Computed values

[RPBE] interphase-boundary diffusion of Ta along coincidence-matched Rh(111)/O-terminated α-quartz SiO2(0001), 13:4 lattice match, 13.9° rotation, strains of -1.5% and -1.5% in SiO2 (remark: the same calculation in r2SCAN missed its lab check; an idealized interface; metastable, as the host can rebuild around the defect): interstitial or interstitialcy Ta defect energy, with the most stable Ta state there as zero = 1.61 eV